{"formula": "Gd2Cl3", "sg": "C2/m", "xc": "r2SCAN+rVV10", "m* of holes at 2° from the a-axis [m_e]": 2.9, "hole effective mass along b [m_e]": 3.0, "hole effective mass at 2 degrees from the direction perpendicular to the ab plane [m_e]": 50}
{"formula": "Sr-Pd-In-Sn compound Sr2Pd4InSn", "sg": "P-3m1", "xc": "r2SCAN meta-GGA", "calculated fundamental gap including spin–orbit effects [eV]": 0.00}
{"formula": "Li2NiSi3", "sg": "P63/mmc", "xc": "r2SCAN meta-GGA", "Ni 3d projected DOS at the Fermi level (states/eV per Ni atom)": 0.21, "Si 3p projected DOS at the Fermi level (states/eV per Si atom)": 0.13}
{"formula": "ZrFeIr", "sg": "Imma", "xc": "r2SCAN meta-GGA", "density of states at the Fermi level with spin-orbit coupling [per eV per atom]": 0.58, "cohesive energy including spin-orbit coupling [eV/atom]": 6.16}
{"formula": "Nb-Rh-Ga compound Nb14RhGa", "sg": "Cmmm", "xc": "r2SCAN meta-GGA", "Vzz(Rh) [×10²¹ V/m²]": 4.33, "ηQ(Rh)": 0.52, "Vzz(Ga) [×10²¹ V/m²]": 4.68, "ηQ(Ga)": 0.25, "abs(CQ) for Ga [MHz]": 19.4, "highest NQR transition frequency for Ga [MHz]": 9.79}
{"formula": "Sc-Ag-In compound Sc3Ag2In", "sg": "P4/mmm", "xc": "r2SCAN meta-GGA", "remark": "metallic, and in good metals electrons carry most of the heat", "Pugh's ratio B/G": 2.28, "longitudinal wave velocity [km s⁻¹]": 4.62, "sound velocity vT (shear mode) [km s⁻¹]": 2.43, "average sound velocity [km s⁻¹]": 2.72, "Debye temperature [K]": 294, "minimum phonon thermal conductivity [W/m-K]": 0.70}
{"formula": "cesium titanium fluoride (Cs2TiF6)", "sg": "P-3m1", "xc": "r2SCAN meta-GGA", "stiffness matrix element C11 [GPa]": 49.0, "stiffness matrix element C12 [GPa]": 21.4, "stiffness matrix element C13 [GPa]": 16.4, "stiffness matrix element C33 [GPa]": 31.8, "stiffness matrix element C44 [GPa]": 12.8, "stiffness matrix element C14 [GPa]": -4.3}
{"formula": "Y-Ru-In compound Y2Ru2In", "sg": "Immm", "xc": "r2SCAN meta-GGA", "volume-normalised absorption cross-section of a small spherical particle in water over 400–700 nm [μm²/μm³]": 15, "volume-normalised absorption cross-section of a small spherical particle in water over 700–1350 nm [μm²/μm³]": 4.9}
{"formula": "Li-Ca-Bi compound LiCaBi", "sg": "Pnma", "xc": "r2SCAN shifted to the HSE06 gap with spin–orbit coupling", "refractive index na at 589 nm": 4.02, "b-axis refractive index at 589 nm": 3.93, "c-axis refractive index at 589 nm": 4.11}
{"formula": "MgBeTe2", "sg": "I-42d", "xc": "HSE06 hybrid DFT", "calculated VBM–CBM gap [eV]": 2.86}
{"formula": "hafnium molybdenum arsenide (HfMoAs4)", "sg": "Cm", "xc": "r2SCAN meta-GGA", "average Bader charge of Hf [e]": 1.67, "average Bader charge of Mo [e]": 0.81, "average Bader charge of As [e]": -0.62}
{"formula": "silver niobium oxide (AgNbO3)", "sg": "R3c", "xc": "r2SCAN meta-GGA", "energy above hull (E_hull) [meV atom⁻¹]": 15, "E_coh per atom [eV/atom]": 5.64, "crystallographic density Dx [g/cm^3]": 6.73, "measured": "AgNbO3 (perovskite type): density = 6.782 g/cm³ (X-ray cell volume)"}
{"formula": "CsRbSrI4", "sg": "I4mm", "xc": "r2SCAN+rVV10", "energy above hull (E_hull) [meV atom⁻¹]": 72, "E_coh per atom [eV/atom]": 3.12, "crystallographic density Dx [g/cm^3]": 3.63, "formation enthalpy with spin-orbit coupling [eV/atom]": -1.765}
{"formula": "magnesium uranium fluoride (MgUF5)", "sg": "C2/c", "xc": "r2SCAN+U", "formation energy [eV/atom]": -3.85}
{"formula": "calcium platinum oxide (Ca6PtO8)", "sg": "Fm-3m", "xc": "r2SCAN shifted to the HSE06 gap", "long-wavelength refractive index": 1.91, "ion-clamped dielectric constant": 3.66, "n at 589 nm": 1.95, "Abbe coefficient": 31, "E_onset (direct absorption, α = 1/μm) [eV]": 4.14, "calculated absorption onset relative to the band gap [eV]": 0.55}
{"formula": "Pd-Ag-Au compound PdAgAu2", "sg": "P4/mmm", "xc": "r2SCAN meta-GGA", "Vzz(Pd) [×10²¹ V/m²]": -1.35, "ηQ(Pd)": 0.00, "abs(CQ) for Pd [MHz]": 21.5, "highest NQR transition frequency for Pd [MHz]": 6.45, "Vzz(Ag) [×10²¹ V/m²]": 0.66, "ηQ(Ag)": 0.00}
{"formula": "C10H8FeN4O2", "sg": "P-1", "xc": "HSE06 hybrid DFT", "calculated minimum direct band gap [eV]": 2.63, "calculated fundamental gap including spin–orbit effects [eV]": 2.58}
{"formula": "C7H7ClO4", "sg": "P-1", "xc": "r2SCAN+rVV10", "B0 [GPa]": 15}
{"formula": "Ca-La-Mg-Ni compound CaLa2MgNi", "sg": "P4/mmm", "xc": "r2SCAN meta-GGA", "Vzz(Ca) [×10²¹ V/m²]": -0.56, "ηQ(Ca)": 0.00, "abs(CQ) for Ca [MHz]": 0.553, "highest NQR transition frequency for Ca [MHz]": 0.119, "Vzz(La) [×10²¹ V/m²]": 3.79, "ηQ(La)": 0.08}
{"formula": "hafnium iron gallium boride (Hf2Fe5GaB2)", "sg": "Pbam", "xc": "r2SCAN meta-GGA", "volume [Å^3/atom]": 11.8}
{"formula": "Pb2Bi2S5", "sg": "P-3m1", "xc": "r2SCAN+rVV10", "volume [Å^3/atom]": 26.1}
{"formula": "InSn5", "sg": "P-1", "xc": "r2SCAN meta-GGA", "stiffness matrix element C44 [GPa]": 51.4, "stiffness matrix element C55 [GPa]": 18.6, "stiffness matrix element C66 [GPa]": 19.9, "stiffness matrix element C14 [GPa]": 25.5, "stiffness matrix element C15 [GPa]": 0.0, "stiffness matrix element C16 [GPa]": 0.5}
{"formula": "SrLaB12", "sg": "P4/mmm", "xc": "r2SCAN meta-GGA", "stiffness matrix element C11 [GPa]": 466, "stiffness matrix element C12 [GPa]": 19.7, "stiffness matrix element C13 [GPa]": 18.6, "stiffness matrix element C33 [GPa]": 463, "stiffness matrix element C44 [GPa]": 91.3, "stiffness matrix element C66 [GPa]": 90.5}
{"formula": "scandium tantalum iron phosphide (Sc4TaFe19P12)", "sg": "Pm", "xc": "r2SCAN meta-GGA", "μ0M [T]": 0.098, "Fermi-level spin polarization [%]": -10}